r²SCAN gives a Cl_F center in MgVF6 (R-3, rhombohedral) (1 in 24) a lattice constant a of 5.160 Å, a lattice constant c of 13.47 Å, a mean distance from the doped site to its 2 nearest neighbours of 2.315 Å and a change in volume per atom of 3.688 %.
r²SCAN gives zinc monoxide (ZnO) a lattice constant a of 3.243 Å and a lattice constant c of 5.220 Å. When it is measured, a = 3.25, c = 5.21 Å (wurtzite, 300 K).
r²SCAN predicts that Fe5Ga3 (Cmmm, orthorhombic) has a lattice constant a of 7.439 Å, a lattice constant b of 7.639 Å and a lattice constant c of 3.570 Å.
HSE06 predicts that a F_O center (site 5 of 12) in rubidium hydrogen selenate (RbHSeO4) (P1, triclinic) (4.17% F) has a lattice constant a of 4.684 Å, a lattice constant b of 7.810 Å, a lattice constant c of 10.88 Å, a mean distance from the doped site to its nearest neighbour of 0.993 Å and a change in volume per atom of 1.335 %.